* V2WRu in Fm-3m: DFT (r2SCAN) total DOS at the Fermi energy calculated with SOC 0.29 per eV per atom, cohesive energy with SOC 5.98 eV per atom
* Ba<sub>3</sub>FeSb<sub>2</sub>O<sub>6</sub> in C2/m, #12: r²SCAN+U total DOS at the Fermi energy calculated with SOC 0.19 per eV per atom
* HfNb<sub>2</sub>Mo in Immm, #71: DFT (r2SCAN) total DOS at the Fermi energy calculated with SOC 1.02 per eV per atom
* Rh3Sb in I4/mmm: DFT (r2SCAN) total DOS at the Fermi energy calculated with SOC 0.60 per eV per atom